hybrid DFT (HSE06) predicts that K<sub>2</sub>NaInP<sub>2</sub> (space group Ibam, #72) (remark: without LO-TO splitting) has a highest zone-center phonon frequency of 273 cm-1.
r2SCAN+rVV10 predicts that Pb<sub>2</sub>IClF<sub>2</sub> (space group P4mm, #99) has a calculated band gap of 2.85 eV.